Calculated properties

DFT-r2SCAN run on ilmenite-type ZnSnO3 (R-3), at 300 K finished: ω at 50% κph accumulation (100 nm grains) = 79 cm-1, ω at 90% κph accumulation (100 nm grains) = 212 cm-1
DFT-r2SCAN run on β-mercuric chromate, at 300 K finished: ω at 50% κph accumulation (100 nm grains) = 51 cm-1, ω at 90% κph accumulation (100 nm grains) = 350 cm-1